r²SCAN+rVV10 with HSE06 band edges run on BiO2(100)/WSe2(0001) finished: valence offset (film less substrate) = -1.10 eV, conduction offset (film less substrate) = -0.21 eV